Computed values

Formula & Space group & Method & Small-sphere absorption in water over the 400–700 nm range [μm²/μm³] & Small-sphere absorption in water over the 700–1350 nm range [μm²/μm³] \\
\hline
HfNiC & P-62m, hexagonal & r²SCAN & 11 & 5.1 \\